Simulation summary

Crystal	Symmetry	Case	Method	Remark	Result
MgPb	Pmma	+2% uniaxial strain along [010]	EAM (force field)	doubtful: it relaxed to a cell whose proportions differ from the given one's by over 8%	E_strain 1.003 meV/atom; tension-positive uniaxial stress 0.598 GPa
2H delafossite AlAgO₂	-	+4.5% (0001) biaxial strain, out-of-plane dimension fixed	SevenNet-l3i5+D3(BJ) (machine-learned potential)	-	E_strain 47.97 meV/atom; mean in-plane normal stress in the tension-positive convention 13.81 GPa
ZrTiVSi3	Amm2	+2.25% shear strain between [001] and [010]	PET-MAD-S 1.6 (machine-learned potential)	-	E_strain 2.234 meV/atom; shearing stress (τ) 2.028 GPa
GeSi7C8	P3m1	+2.25% shear strain between [1-100] and [0001]	CHGNet 0.3.0 (machine-learned potential)	-	E_strain 0.738 meV/atom; shearing stress (τ) 1.070 GPa